First-principles data

W (Im-3m, No. 229), ordered alloy with In substituting for 1 of 16 W atoms, W15In (Pm-3m), neutral cell, [100] uniaxial tension with lateral and shear stresses relaxed; r2SCAN meta-GGA; distance between the W-W neighbours that the load stretches most (at 12.5% tensile strain) 3.713 Å; distance between the W-W neighbours that the load stretches most (at 15% tensile strain) 3.811 Å; distance between the W-W neighbours that the load stretches most (at 17.5% tensile strain) 3.907 Å; distance between the W-W neighbours that the load stretches most (at 18.1% tensile strain) 3.928 Å; distance between the W-W neighbours that the load stretches most (at 18.8% tensile strain) 3.946 Å; distance between the W-W neighbours that the load stretches most (at 19.4% tensile strain) 3.957 Å